Li2Hg3PbBi4 (Pmmm) / r2SCAN+rVV10 / ρ 10.50 g/cc / E_hull (compound itself excluded from the hull) 37 meV/atom / atomisation energy per atom 2.01 eV per atom / DOS at the Fermi level 0.37 per eV per atom
AlHf2N3 (R3m) / r2SCAN+rVV10 / ρ 10.33 g/cc / atomisation energy per atom 6.90 eV per atom / DOS at the Fermi level 0.17 per eV per atom
CdS (Pm-3n, #223) / r2SCAN / ρ 3.81 g/cc / E_hull (compound itself excluded from the hull) 107 meV/atom / atomisation energy per atom 2.72 eV per atom [lab value: CdS (P63mc): cohesive energy = 132 kcal/mol; CdS (hexagonal, P63mc): density = 4.8 g/cm³]
KNa2PO4 (P2_1/m, #11) / r2SCAN+rVV10 / ρ 2.75 g/cc / E_hull (compound itself excluded from the hull) 8 meV/atom / atomisation energy per atom 4.67 eV per atom
cubic BaNbO3 / r2SCAN+rVV10 / ρ 6.76 g/cc / E_hull (compound itself excluded from the hull) -35 meV/atom / atomisation energy per atom 6.70 eV per atom / DOS at the Fermi level 0.25 per eV per atom
LiCdBr3 (R3c, #161) / r2SCAN+rVV10 / ρ 4.72 g/cc / atomisation energy per atom 2.77 eV per atom
YRu3Si2 (P6/mmm) / PBEsol / ρ 7.90 g/cc / DOS at the Fermi level 0.94 per eV per atom
MgNi2P2 (I4/mmm, #139) / r2SCAN / ρ 5.16 g/cc / E_hull (compound itself excluded from the hull) 21 meV/atom / atomisation energy per atom 4.15 eV per atom / DOS at the Fermi level 0.41 per eV per atom
CaY2PtAs3 (P63/mmc) / r2SCAN / ρ 6.41 g/cc / E_hull (compound itself excluded from the hull) 114 meV/atom / atomisation energy per atom 4.93 eV per atom / DOS at the Fermi level 0.45 per eV per atom
Na2LiGaF6 (R3, #146) / r2SCAN / ρ 3.56 g/cc / E_hull (compound itself excluded from the hull) 11 meV/atom / atomisation energy per atom 4.23 eV per atom
HfTiCl4 (Pmn21) / r2SCAN+D4 / ρ 4.81 g/cc / E_hull (compound itself excluded from the hull) 45 meV/atom
r-BN (R3m, #160) / optB86b-vdW / ρ 2.32 g/cc [lab value: density = 2.25 g/cm³ (rhombohedral)]